Calculated properties

We ran RPBE on rescaled r2SCAN geometries on a freestanding (0001) thin film (t = 1.28 nm) of WC (P$\bar{6}$m2) (9 atomic planes, W termination on each side, ordered Cl adsorption on the top surface at 6.8 atoms nm⁻²) and found that its density of states at the Fermi level (per atom of the conductor) is 0.261 states/(eV atom). When a freestanding (110) thin film (t = 0.7 nm) of Nb (Im$\bar{3}$m) (3 atomic planes, ordered array of 6.4 O adatoms per nm² on the upper surface) is calculated with r2SCAN meta-GGA, the density of states at the Fermi level (per atom of the conductor) is 1.37 states/(eV atom). When randomly placed Mo atoms on Ta sites in Ta (Im-3m) (3.0 per 100 lattice sites) is calculated with DFT (PBEsol), the density of states at the Fermi level is 1.2 states/(eV atom). We ran r2SCAN on PBEsol geometries on chemical (antisite) disorder in Al$_{2}$La (Fd$\bar{3}$m) (degree of long-range order η = 0.76, 1 for perfect order, 0 for a random alloy) (remark: from only two cells; the lattice partly rebuilt itself on relaxing) and found that its density of states at the Fermi level is 0.55 states/(eV atom) and its energy above the perfect crystal is 0.159 eV/atom. When a free-standing 2.85 nm thick (001) film of TaP (I41md) (20 atomic layers, unlike faces with the top one Ta-terminated) is calculated with r2SCAN meta-GGA (remark: magnetic here, unlike the bulk, perhaps spuriously; functionals differ widely on its moments), the density of states at the Fermi level is 0.218 states/(eV atom). When randomly placed Ru atoms on Ti sites in TiSi2 (Fddd) (11.9 per 100 lattice sites, or 36% of the Ti sites) is calculated with DFT (PBEsol), the density of states at the Fermi level is 0.34 states/(eV atom). We ran LDA on PBEsol geometries on Hf randomly substituted for Sc in Al$_{3}$Sc (Pm$\bar{3}$m) (concentration 12% on the scandium sublattice, 2.9 per 100 sites overall) and found that its density of states at the Fermi level is 0.33 states/(eV atom). We ran RPBE on rescaled r2SCAN geometries on a free-standing 1.52 nm diameter [100] nanowire of OsSi (Pm-3m) (42 atoms per repeat, as Os21Si21) and found that its density of states at the Fermi level is 0.501 states/(eV atom). We ran RPBE on rescaled r2SCAN geometries on a freestanding (110) thin film (t = 1.14 nm) of Cu (Fm$\bar{3}$m) (9 atomic planes, ordered array of 5.5 O adatoms per nm² on the upper surface) and found that its density of states at the Fermi level (per atom of the conductor) is 0.343 states/(eV atom). We ran DFT (PBEsol) on Mg randomly substituted for Al in IrAl (Pm$\bar{3}$m) (concentration 12% on the aluminum sublattice, 6.1 per 100 sites overall) and found that its density of states at the Fermi level is 0.12 states/(eV atom). When amorphous W30Si45N25 (melt-quenched) is calculated with LDA on PBEsol geometries (remark: not fully relaxed; a learned potential made the glass), the density of states at the Fermi level is 0.33 states/(eV atom). When a freestanding (11$\bar{2}$0) thin film (t = 0.4 nm) of Ni$_{2}$Al$_{3}$ (P$\bar{3}$m1) (2-atomic-layer-thick film) is calculated with r2SCAN meta-GGA, the density of states at the Fermi level is 0.706 states/(eV atom). When Ru$_{60}$Si$_{15}$O$_{25}$ in the amorphous state (liquid-quenched) is calculated with LDA on PBEsol geometries (remark: its elements have begun to separate, so it may depend on the cell's size; not fully relaxed; a learned potential made the glass), the density of states at the Fermi level is 0.69 states/(eV atom). When a freestanding [100]-oriented nanowire, 1.29 nm in diameter, of Al$_{3}$Ti (I4/mmm) (D022, Al$_{24}$Ti$_{8}$ per repeat unit, i.e. 32 atoms) is calculated with r2SCAN meta-GGA (remark: magnetic here, unlike the bulk, perhaps spuriously), the density of states at the Fermi level is 0.523 states/(eV atom). We ran PBEsol on rescaled r2SCAN geometries on a freestanding (11$\bar{2}$0) thin film (t = 0.65 nm) of MoP (P$\bar{6}$m2) (4 atomic planes, ordered array of 5.6 F adatoms per nm² on the upper surface) and found that its density of states at the Fermi level (per atom of the conductor) is 0.698 states/(eV atom). We ran DFT (PBEsol) on Ga randomly substituted for Rh in Rh (Fm$\bar{3}$m) (2.9 for every 100 atomic sites of the perfect crystal) and found that its density of states at the Fermi level is 1.2 states/(eV atom). We ran LDA on PBEsol geometries on Ag randomly substituted for Ir in Ir (Fm$\bar{3}$m) (2.9 for every 100 atomic sites of the perfect crystal) and found that its density of states at the Fermi level is 0.90 states/(eV atom). We ran LDA on PBEsol geometries on Cu randomly substituted for Co in CoSi$_{2}$ (Fm$\bar{3}$m) (concentration 9% on the cobalt sublattice, 2.9 per 100 sites overall) and found that its density of states at the Fermi level is 0.28 states/(eV atom).